DFT results

[r²SCAN] Tb2AlGe3 in Pnma: plasma frequency = 2.84 eV, rms Fermi velocity = 4.48 ×10⁵ m/s, resistivity times mean free path = 28.7 ×10⁻¹⁶ Ω m², lowest plasma frequency = 2.01 eV, highest plasma frequency = 3.90 eV, resistivity times mean free path along best axis = 16.1 ×10⁻¹⁶ Ω m²
[r²SCAN] GaIr2Sc6 in Immm, #71: plasma frequency = 1.63 eV, rms Fermi velocity = 1.46 ×10⁵ m/s, resistivity times mean free path = 31.5 ×10⁻¹⁶ Ω m², lowest plasma frequency = 1.30 eV, highest plasma frequency = 1.79 eV, resistivity times mean free path along best axis = 23.8 ×10⁻¹⁶ Ω m²
[r²SCAN] Sc6Mg3O in R-3m: plasma frequency = 1.56 eV, rms Fermi velocity = 1.53 ×10⁵ m/s, resistivity times mean free path = 34.1 ×10⁻¹⁶ Ω m², lowest plasma frequency = 1.48 eV, highest plasma frequency = 1.70 eV, resistivity times mean free path along best axis = 29.1 ×10⁻¹⁶ Ω m²
[r²SCAN] Zr6MnAg in I4/mmm: plasma frequency = 3.10 eV, rms Fermi velocity = 2.91 ×10⁵ m/s, resistivity times mean free path = 16.1 ×10⁻¹⁶ Ω m², lowest plasma frequency = 2.50 eV, highest plasma frequency = 3.37 eV, resistivity times mean free path along best axis = 13.5 ×10⁻¹⁶ Ω m²
[r2SCAN+rVV10] ScSe2S in Cmcm: plasma frequency = 7.33 eV, rms Fermi velocity = 17.2 ×10⁵ m/s, resistivity times mean free path = 15.7 ×10⁻¹⁶ Ω m², lowest plasma frequency = 0.38 eV, highest plasma frequency = 9.01 eV, resistivity times mean free path along best axis = 10.4 ×10⁻¹⁶ Ω m²
[r²SCAN] Eu4RbF10 in I4/mmm, #139: plasma frequency = 0.26 eV, rms Fermi velocity = 0.17 ×10⁵ m/s, resistivity times mean free path = 136 ×10⁻¹⁶ Ω m², lowest plasma frequency = 0.01 eV, highest plasma frequency = 0.31 eV, resistivity times mean free path along best axis = 90.7 ×10⁻¹⁶ Ω m²
[r²SCAN] CoFeCaC2 in I-4m2, #119: plasma frequency = 3.70 eV, rms Fermi velocity = 3.86 ×10⁵ m/s, resistivity times mean free path = 15.3 ×10⁻¹⁶ Ω m², lowest plasma frequency = 3.18 eV, highest plasma frequency = 3.94 eV, resistivity times mean free path along best axis = 13.8 ×10⁻¹⁶ Ω m²
[r²SCAN] Rh5Co3 in Cmmm, #65: plasma frequency = 5.58 eV, rms Fermi velocity = 4.02 ×10⁵ m/s, resistivity times mean free path = 7.22 ×10⁻¹⁶ Ω m², lowest plasma frequency = 5.18 eV, highest plasma frequency = 5.81 eV, resistivity times mean free path along best axis = 6.81 ×10⁻¹⁶ Ω m²
[r²SCAN] Pd12La3Ca in P4/mmm, #123: plasma frequency = 4.01 eV, rms Fermi velocity = 6.51 ×10⁵ m/s, resistivity times mean free path = 20.8 ×10⁻¹⁶ Ω m², lowest plasma frequency = 3.94 eV, highest plasma frequency = 4.04 eV, resistivity times mean free path along best axis = 18.9 ×10⁻¹⁶ Ω m²
[r²SCAN] Pt4CrCa2Ge3 in P-4m2, #115: plasma frequency = 2.58 eV, rms Fermi velocity = 3.09 ×10⁵ m/s, resistivity times mean free path = 25.4 ×10⁻¹⁶ Ω m², lowest plasma frequency = 1.03 eV, highest plasma frequency = 3.08 eV, resistivity times mean free path along best axis = 18.1 ×10⁻¹⁶ Ω m²
[r²SCAN] La3Ga in Pm-3m: plasma frequency = 4.21 eV, rms Fermi velocity = 3.67 ×10⁵ m/s, resistivity times mean free path = 11.3 ×10⁻¹⁶ Ω m²
[r²SCAN] AmAl3EuO7 in Cmm2, #35: plasma frequency = 0.23 eV, rms Fermi velocity = 0.16 ×10⁵ m/s, resistivity times mean free path = 165 ×10⁻¹⁶ Ω m², lowest plasma frequency = 0.09 eV, highest plasma frequency = 0.33 eV, resistivity times mean free path along best axis = 88.3 ×10⁻¹⁶ Ω m²
[r2SCAN+rVV10] LaSn2Bi in P4/mmm: plasma frequency = 6.71 eV, rms Fermi velocity = 8.99 ×10⁵ m/s, resistivity times mean free path = 10.6 ×10⁻¹⁶ Ω m², lowest plasma frequency = 6.14 eV, highest plasma frequency = 7.73 eV, resistivity times mean free path along best axis = 8.34 ×10⁻¹⁶ Ω m²
[r²SCAN] Hf3VC2As2 in P3m1: plasma frequency = 2.48 eV, rms Fermi velocity = 3.04 ×10⁵ m/s, resistivity times mean free path = 26.8 ×10⁻¹⁶ Ω m², lowest plasma frequency = 1.60 eV, highest plasma frequency = 2.82 eV, resistivity times mean free path along best axis = 21.5 ×10⁻¹⁶ Ω m²
[r2SCAN+rVV10] ScY3Ba3Se8 in R-3m, #166: plasma frequency = 2.97 eV, rms Fermi velocity = 6.04 ×10⁵ m/s, resistivity times mean free path = 33.9 ×10⁻¹⁶ Ω m², lowest plasma frequency = 2.87 eV, highest plasma frequency = 3.02 eV, resistivity times mean free path along best axis = 33.6 ×10⁻¹⁶ Ω m²
[r²SCAN] Ba2Ir2In3 in C2/m: plasma frequency = 2.79 eV, rms Fermi velocity = 4.42 ×10⁵ m/s, resistivity times mean free path = 29.6 ×10⁻¹⁶ Ω m², lowest plasma frequency = 2.22 eV, highest plasma frequency = 3.36 eV, resistivity times mean free path along best axis = 21.6 ×10⁻¹⁶ Ω m²
[r²SCAN] Ir7Nb5 in Pmm2, #25: plasma frequency = 4.90 eV, rms Fermi velocity = 4.00 ×10⁵ m/s, resistivity times mean free path = 9.34 ×10⁻¹⁶ Ω m², lowest plasma frequency = 3.05 eV, highest plasma frequency = 6.19 eV, resistivity times mean free path along best axis = 5.85 ×10⁻¹⁶ Ω m²
[r²SCAN] NbVMoRu in P4mm: plasma frequency = 4.24 eV, rms Fermi velocity = 5.09 ×10⁵ m/s, resistivity times mean free path = 15.3 ×10⁻¹⁶ Ω m², lowest plasma frequency = 3.93 eV, highest plasma frequency = 4.38 eV, resistivity times mean free path along best axis = 15.0 ×10⁻¹⁶ Ω m²
[r²SCAN] Hf2Ni3Zn2 in R-3m: plasma frequency = 3.20 eV, rms Fermi velocity = 3.67 ×10⁵ m/s, resistivity times mean free path = 19.0 ×10⁻¹⁶ Ω m², lowest plasma frequency = 2.90 eV, highest plasma frequency = 3.74 eV, resistivity times mean free path along best axis = 13.2 ×10⁻¹⁶ Ω m²
[r²SCAN] ZnNi6V in P4/mmm, #123: plasma frequency = 2.63 eV, rms Fermi velocity = 2.22 ×10⁵ m/s, resistivity times mean free path = 19.7 ×10⁻¹⁶ Ω m², lowest plasma frequency = 2.21 eV, highest plasma frequency = 2.82 eV, resistivity times mean free path along best axis = 18.0 ×10⁻¹⁶ Ω m²
[r²SCAN] Al4ZnPt in I4_1/amd, #141: plasma frequency = 6.75 eV, rms Fermi velocity = 9.96 ×10⁵ m/s, resistivity times mean free path = 11.5 ×10⁻¹⁶ Ω m², lowest plasma frequency = 6.66 eV, highest plasma frequency = 6.93 eV, resistivity times mean free path along best axis = 11.0 ×10⁻¹⁶ Ω m²
[r²SCAN] Ir2RhB2 in P2_1/m, #11: plasma frequency = 4.59 eV, rms Fermi velocity = 4.19 ×10⁵ m/s, resistivity times mean free path = 10.7 ×10⁻¹⁶ Ω m², lowest plasma frequency = 4.20 eV, highest plasma frequency = 5.11 eV, resistivity times mean free path along best axis = 9.41 ×10⁻¹⁶ Ω m²
[r²SCAN] SnRhY in Pnma, #62: plasma frequency = 2.95 eV, rms Fermi velocity = 3.76 ×10⁵ m/s, resistivity times mean free path = 23.2 ×10⁻¹⁶ Ω m², lowest plasma frequency = 2.52 eV, highest plasma frequency = 3.36 eV, resistivity times mean free path along best axis = 17.1 ×10⁻¹⁶ Ω m²
[r²SCAN] Cu4BaAs2 in Cmmm, #65: plasma frequency = 4.27 eV, rms Fermi velocity = 5.71 ×10⁵ m/s, resistivity times mean free path = 16.4 ×10⁻¹⁶ Ω m², lowest plasma frequency = 2.75 eV, highest plasma frequency = 5.05 eV, resistivity times mean free path along best axis = 11.9 ×10⁻¹⁶ Ω m²